Simulation summary

Calculations on the ligand transfer F* + TiCl4 → Cl* + TiFCl3, which hands Cl to a top Sc atom (originally bonded to 6 F) on sixfold-coordinated site on ScF₃(100) (simulation cell with a 1.62 nm² cross-section parallel to the surface) with r2SCAN+rVV10 (remark: not checked against measurements) yield an energy of the most strongly bound state found (relative to the separated reactants) of -1.99 eV and a reaction energy (from the most strongly bound state found to the separated products) of 1.82 eV. Calculations on the ligand transfer F* + Al(CH3)3 → CH3* + AlF(CH3)2, which hands CH3 to a top Hf atom (originally bonded to 5 F and 1 O) on amorphous HfO₂ with 6.7 F/nm² (simulation cell with a 1.19 nm² cross-section parallel to the surface) with rev-vdW-DF2//r2SCAN+rVV10 (remark: not checked against measurements; one patch of a glass that a learned potential made; the surface is metastable, as it has a lower form) yield an energy of the most strongly bound state found (relative to the separated reactants) of -1.85 eV and a reaction energy (from the most strongly bound state found to the separated products) of 2.02 eV.